DFT results

| compound | system | functional | remark | Arrhenius pre-exponential of the diffusivity as log10(D0 in cm²/s), q = +2, T = 100–400 °C |
|---|---|---|---|---|
| V_O in low-density a-InGaZnO4 (5.24 g/cm³) | structure 5, 168 atoms per cell | DD-PBE0 + transition-state theory with r2SCAN prefactors | a learned potential made the glass; not checked against measurements; corrected for the glass's own relaxation | 0.2 |